DFT results

With SevenNet-l3i5 (machine-learned potential), we obtain for RhCu2Al4 (R-3m) a lowest optical phonon at the zone centre (negative if imaginary) of 75.89 cm⁻¹. Calculations on ZrBiSe (Immm) with DFT (LDA) yield a lowest optical phonon at the zone centre (negative if imaginary) of 43.10 cm⁻¹. With r²SCAN+SOC, we obtain for BaSiF6 (R-3m) (+1% uniaxial strain along [0001]) an energy relative to the unstrained cell of 0.484 meV/atom and a uniaxial stress, positive in tension of 1.166 GPa. With DFT-PBEsol, we obtain for VMo2CrO6 (R3) (at 4 GPa) a calculated band gap of 0.0 eV.